We ran harmonic transition-state theory on optB88-vdW//rev-vdW-DF2 on cyclo[C(C(C)(CH2))CCC(CH3)(O)CHCH]* → cyclo[C(C(C)(CH))CCC(CH3)(O)CHCH]* + H* on Ru(10-11) (remark: the same calculation in rev-vdW-DF2 missed its lab check on barriers) and found that its log10 of the forward rate constant in s⁻¹ (200 °C) is 5.4, its log10 of the forward rate constant in s⁻¹ (300 °C) is 6.8, its log10 of the forward rate constant in s⁻¹ (400 °C) is 7.8 and its log10 of the backward rate constant in s⁻¹ (300 °C, per site at unit coverages) is 7.2.
We ran harmonic transition-state theory on optB88-vdW//rev-vdW-DF2 on MoI* + H* → Mo* + HI* on Mo(111) (remark: the same calculation in rev-vdW-DF2 missed its lab check on barriers) and found that its log10 of the forward rate constant in s⁻¹ (200 °C, per site at unit coverages) is -12.9, its log10 of the forward rate constant in s⁻¹ (300 °C, per site at unit coverages) is -8.3, its log10 of the forward rate constant in s⁻¹ (400 °C, per site at unit coverages) is -5.1 and its log10 of the backward rate constant in s⁻¹ (300 °C, per site at unit coverages) is 11.9.